Within r2SCAN, tetragonal Ta₂Si (ditantalum silicide) (I4/mcm) (+1.2% [100] uniaxial strain) is found to have an atomic volume of 16.1 Å3/atom.
Within LDA, CsKNaSb (P-3m1) (-3% uniaxial strain along [11-20]) is found to have a strain energy per atom of 3.145 meV atom⁻¹ and a uniaxial normal stress (compression negative) of -0.903 GPa.